Computed values

Q: What does vdW-DF-cx give for Mg₂Cd₂HgTeSe₄ (C2, no. 5) (remark: doubtful: it includes the strain energy of another functional's geometry)?
A: The energy relative to the composition-weighted average of Mg₂Cd₂HgTe₅ and Mg₂Cd₂HgSe₅ in their C2 forms is 12.94 meV atom⁻¹.